CuGaS2 [P3m1] / PBEsol / lattice constant a: 3.731 Å / lattice constant c: 6.137 Å / density: 4.430 g/cm³; vs experiment: CuGaS2 (chalcopyrite, I-42d): density = 4.29 g/cm³
HfTaSi2 [R-3m] / PBEsol / lattice constant a: 3.668 Å / lattice constant c: 18.14 Å / density: 9.794 g/cm³ / mean distance to the nearest neighbour: 2.583 Å / shortest distance between two atoms: 2.564 Å
AlNbCo6 [P4/mmm] / LDA / lattice constant a: 3.543 Å / lattice constant c: 6.893 Å
TaMoS2Se2 [P3m1] / PBE+D3(BJ) / lattice constant a: 3.290 Å / lattice constant c: 12.34 Å
HZO [Cmmm] / r2SCAN / lattice constant a: 6.842 Å / lattice constant b: 6.858 Å / lattice constant c: 3.233 Å / density: 7.307 g/cm³ / mean distance to the nearest neighbour: 2.085 Å / shortest distance between two atoms: 2.077 Å
HfNbO4 [P-4m2], Si substituting for Hf, 1 in 4 / PBE / lattice constant a: 3.526 Å / lattice constant c: 5.177 Å / mean distance from the doped site to its 4 nearest neighbours: 1.695 Å / change in volume per atom: -2.306 %
InScN2 [P3m1] / PBEsol / lattice constant a: 3.536 Å / lattice constant c: 5.461 Å
Ta2Se3Te [P3m1], Bi substitutional on Se (site 2 of 6), on 1 of 18 sublattice sites / PBE+D3(BJ) / lattice constant a: 3.482 Å / lattice constant c: 25.25 Å / mean distance from the doped site to its 3 nearest neighbours: 2.930 Å / change in volume per atom: 0.566 %